LiYPtPb (#216), (111) surface; r2SCAN (remark: may be polar); surface energy γ: 1.13 J/m2
spinel-type lithium orthomolybdate, (110) surface; r2SCAN; surface energy γ: 0.53 J/m2
Ta6Bi (P4/nmm), (001) surface; r2SCAN+rVV10; surface energy γ: 0.33 J/m2
Ruddlesden-Popper Sr$_{2}$HfO$_{4}$, (100) surface; r2SCAN; surface energy γ: 1.04 J/m2
gamma-Nb$_{4}$N$_{3}$ (#139), (001) surface; PBE; surface energy γ: 1.65 J/m2
ThPtGe$_{2}$Si (#107), (101) surface; r2SCAN+rVV10; surface energy γ: 1.30 J/m2
BaCuGe (#194), (10$\bar{1}$2) surface; r2SCAN+rVV10; surface energy γ: 0.78 J/m2
CsBaRh$_{4}$Ge$_{4}$ (#129), (001) surface; r2SCAN; surface energy γ: 0.33 J/m2
MgPdBi (F-43m), (100) surface; r2SCAN+rVV10; surface energy γ: 1.11 J/m2
MDH (#166), (0001) surface; r2SCAN+rVV10; surface energy γ: 0.22 J/m2
YPt (#221), (111) surface; PBE; surface energy γ: 1.13 J/m2
ZrNiAl-type HfRuP, (11$\bar{2}$1) surface; r2SCAN; surface energy γ: 1.75 J/m2
dimagnesium stannide (#189), (11$\bar{2}$0) surface; r2SCAN; surface energy γ: 0.67 J/m2
α-pentatantalum trisilicide, (001) surface; r2SCAN; surface energy γ: 2.36 J/m2
NaHf$_{4}$SiSb$_{2}$ (#140), (110) surface; r2SCAN; surface energy γ: 0.64 J/m2
SrAu$_{2}$Si$_{2}$ (#139), (103) surface; PBE; surface energy γ: 0.67 J/m2